Computed values

r²SCAN+rVV10//rev-vdW-DF2 gives the reaction HCOO* → CO2* + H* on Cu(111) (remark: not checked against measurements) a reaction energy (each species adsorbed separately) of 0.37 eV.
HSE predicts that a Si dangling bond (backed by three O) with B in place of the Si near the interface of SiO2 on Si(110) (4.3 Å into the amorphous SiO2 from interface 2) (remark: one site in one model) has a net spin moment (charge state 0) of 0.00 μB, a length of the B atom's shortest bond, to O (charge state 0) of 1.35 Å and an intrinsic atomic orbital (IAO) charge of the B atom (charge state 0) of 0.73 e.
a collision-limit estimate on r²SCAN-D4//PBE0-D3(BJ) gives the gas-phase reaction Sr(OAc)2 → Sr(OAc) + OAc (remark: not checked against measurements) a log10 of an upper bound on the high-pressure rate constant in s⁻¹ (200 °C) of -35.6, a log10 of an upper bound on the high-pressure rate constant in s⁻¹ (300 °C) of -26.0 and a log10 of an upper bound on the high-pressure rate constant in s⁻¹ (400 °C) of -19.2.
BEEF-vdW on rev-vdW-DF2 geometries gives an ordered monolayer of the thiol C12H23F3S (R-SH → RS* + H*, R = 12,12,12-trifluorododecyl, H* on a surface anion) on bare (101) surface of anatase TiO2 (remark: not checked against measurements; a small difference, which magnifies errors; at one density or more, protons moved, so the layer isn't quite the equation's product) a reaction energy per added molecule (on going from 2.58 to 3.45 per nm², negative if favourable) of -1.3 eV and a reaction energy per added molecule (on going from 3.45 to 3.88 per nm², negative if favourable) of -0.3 eV.
HSE06 on r²SCAN geometries predicts that an O atom (bonded to 2 Ga and 1 Zn; 3.49 Å from the defect) at an O vacancy (charge +2; the missing O was bonded to 1 Ga and 2 Zn; nearest metals Zn at 2.0 Å, Zn at 2.0 Å, Ga at 2.6 Å, Ga at 2.9 Å and In at 3.7 Å) in amorphous InGaZnO4 (remark: such values missed their lab check; a learned potential made the glass; includes a lasting rearrangement of the glass) has a quadrupole coupling C_Q of ¹⁷O of 4.77 MHz.
HSE06 on r²SCAN geometries gives 4H-SiC (P63mc) with a substitutional In concentration of 1.0×10²¹/cm³ (2.08% of Si lattice sites) (periodic array of neutral dopants, site beside 4 C (hexagonal), at the undoped r2SCAN lattice, site symmetry 3m, no spin-orbit coupling) (remark: not checked against measurements; another form is close in energy, and other methods may prefer it; its carriers are neither clearly free nor bound) a band velocity relative to the undoped band's (corrected for the array's band folding, valence band, at the level that one hole per dopant would reach) of 0.79, a spectral weight kept by the unfolded band (valence band, at the level that one hole per dopant would reach) of 66 %, a share of the band on In (valence band, at the level that one hole per dopant would reach) of 7.1 % and a share of the band on the replaced atom before doping (valence band, at the level that one hole per dopant would reach) of 0.5 %.
r²SCAN+rVV10//rev-vdW-DF2 gives incoming H atom adsorbed on Rh(111) with 10.2 H per nm² already on the surface (1.57 nm² cell) (remark: the same calculation in rev-vdW-DF2 missed its lab check on clean surfaces; the slab's lower magnetic state isn't used; the clean surface's cell may differ in width) a change in adsorption energy from the clean surface (positive if weaker) of 0.04 eV.
rev-vdW-DF2 predicts that CH3NC(CH2)NCH2 on Si-terminated MnP-type RhSi(011), axes b < a < c has a net Bader charge on the adsorbate of -1.32 e, a work function change on adsorption (one adsorbate per 1.58 nm²) of -0.28 eV and a highest harmonic wavenumber of the adsorbate of 3135 cm-1.
PBE0-D3(BJ)//ωB97X-D3(BJ) predicts that gaseous AlCl(NHMe) (name: chloro(methylamido)aluminium) (remark: not checked against measurements) has a vertical ionization energy of 8.25 eV, an adiabatic ionization energy of 7.28 eV, a vertical electron affinity of 1.15 eV, an adiabatic electron affinity of 1.62 eV and an anion vertical detachment energy of 2.08 eV.
RPBE on rescaled r²SCAN geometries predicts that interstitial N in RuAl [Pm-3m] (under 1 bar of N2, if no compound forms) (remark: not checked against measurements) has a log10 of the solubility in N atoms per host atom (100 °C) of -18.2, a log10 of the solubility in N atoms per host atom (400 °C) of -12.0 and a log10 of the solubility in N atoms per host atom (800 °C) of -9.1.
RPBE on rescaled r²SCAN geometries predicts that a free-standing 0.95 nm diameter [110] nanowire of WSi2 [I4/mmm] (24 atoms per repeat, as W8Si16, 300 K, current along the wire) (remark: not checked against measurements; partly reconstructed from the ideal cut) has a ballistic conductance of 2.49 G₀, a ballistic conductance per cross-sectional area of 0.267 ×10¹⁵ S/m², a ratio to the bulk's ballistic conductance per area of 2.01 and a ratio to the bulk's conductivity (at the same constant relaxation time) of 1.08.
HSE06 (relaxed in HSE06) gives O-site vacancy in amorphous quaternary In–Ga–Zn–O, In:Ga:Zn = 2:1:2 (161-atom sample no. 7) (remark: a learned potential made the glass; not checked against measurements; the highest saddle's energy is only estimated) a long-range migration barrier from the deepest site (charge +2) of 1.26 eV.
r²SCAN+rVV10 predicts that zincblende Zn0.67Mg0.33O with 8.33% Y and 4.17% charge-compensating vacancies on the cation sublattice (stress-free, one quasi-random Zn26Mg16Y4O48 cell) has a mean Bader charge of Zn of 1.26 e, a mean Bader charge of Mg of 1.73 e, a mean Bader charge of Y of 2.17 e and a mean Bader charge of O of -1.44 e.
rev-vdW-DF2 gives a 3-atom ruthenium cluster supported on the bare (10-10) surface of wurtzite ZnO (lowest form found, unreacted with the surface) (remark: the same calculation in r2SCAN+rVV10 missed its lab check; rests on an intact structure that is metastable against reacting with the surface; the flat form isn't level) a binding energy per atom against isolated adatoms (positive if bound) of 1.77 eV and an energy to detach one atom as an isolated adatom of 2.36 eV.
HSE06 on r²SCAN geometries gives an O atom (bonded to 1 In, 1 Ga and 2 Zn at 1.87 to 2.36 Å) in amorphous mixed oxide of indium, gallium and zinc in the atomic proportions 2:2:1 (defect-free, quenched sample 7) (remark: such values missed their lab check; a learned potential made the glass) a quadrupole coupling C_Q of ¹⁷O of 2.18 MHz.
scalar-relativistic MP2 predicts that the Si + Re system (two neutral atoms in free space) (lowest electronic state found, relative to the separate atoms) (remark: not checked against measurements; lacks spin-orbit coupling, which matters here) has an interaction energy (1.8 Å apart) of -0.570 eV and an interaction energy (2 Å apart) of -2.045 eV.
r²SCAN+rVV10 predicts that the P21/c monoclinic phase of HfO2 with Ce dopants occupying 6.25% of cation sites (clamped to the polar phase's (001) plane at +3% biaxial strain, in its own lowest orientation, one quasi-random Hf30Ce2O64 cell) (remark: not checked against measurements) has a mean static permittivity (at fixed strain) of 18.7, a static permittivity normal to the film (at fixed strain, with its long axis in the film's plane and its twofold axis in the film's plane) of 20.6, a mean optical permittivity of 4.69, a lowest principal static permittivity (at fixed strain) of 15.9, a middle principal static permittivity (at fixed strain) of 19.4 and a highest principal static permittivity (at fixed strain) of 20.7.
GGA-PBEsol predicts that Ta-site Ge in rock salt tantalum monocarbide [#225] (remark: not checked against measurements) has an isotropic principal value of the elastic dipole (positive if it expands the crystal) of 0.6 eV.
scalar-relativistic r²SCAN predicts that the Ti + Lu system (two neutral atoms in free space) (lowest electronic state found) has a highest occupied orbital energy (2.2 Å apart) of -3.33 eV.
RPBE//rev-vdW-DF2 predicts that the reaction 1/2 [RhCl(PF3)2]2(g) + 3/2 [Al(CH3)2Cl]2(g) + 2 H2(g) → RhAl(s) + 2 Al(CH3)Cl2(g) + 2 PF3(g) + 4 CH4(g) (remark: this method missed its lab check, putting depositions too far uphill) has an electronic reaction energy of -3.41 eV, a reaction free energy with each gas at 1 bar (200 °C) of -6.07 eV, a reaction free energy with each gas at 1 bar (300 °C) of -6.64 eV and a reaction free energy with each gas at 1 bar (400 °C) of -7.18 eV.
RPBE on r²SCAN geometries gives vacancy-mediated migration of Co in titanium monocarbide [#225] (on Ti's site, paired with a vacancy of Ti) (remark: not checked against measurements; an upper bound; a lower path may be missing; activation energies built on it missed their lab check) a migration barrier (in all three dimensions) of 5.48 eV and a top of the highest hop in which the guest moves (above the lowest guest-vacancy pair) of 3.88 eV.
r²SCAN with HSE06 band edges predicts that S-site Sb in zinc blende cadmium sulphide (in the growth that favours it most, with chemical potentials relative to the elements of -0.21 eV for Sb and -1.61 eV for S) (remark: not checked against measurements) has a formation energy with Fermi level at valence band top (charge +2) of 0.45 eV, a formation energy with Fermi level at valence band top (charge +1) of 0.74 eV and a formation energy with Fermi level at valence band top (charge -1) of 2.85 eV.
RPBE//r²SCAN+rVV10 gives the reaction O-H* + Sn(iPr)(NMe2)3 → O-Sn(iPr)(NMe2)2* + HNMe2 (first ligand exchange) on hydroxylated (111) surface of bixbyite-type In2O3, bearing 3.4 bridging OH groups per square nanometre (1.78 nm² cell) (remark: r2SCAN+rVV10 missed its lab check on barriers) an activation barrier (from the adsorbed state) of 0.02 eV, a transition-state energy (relative to the separated reactants) of 0.74 eV, a reverse barrier (from the adsorbed products) of 0.04 eV and an overall barrier (largest rise from any state to a later one, desorption included) of 0.74 eV.
r²SCAN gives polar orthorhombic ZrO2 (space group Pca2_1) with 3.12% of the cations replaced by La and 1.56% of the anions replaced by F (stress-free, one quasi-random Zr31LaO63F cell) (remark: not checked against measurements) a Hill bulk modulus of 198 GPa and a Hill shear modulus of 101 GPa.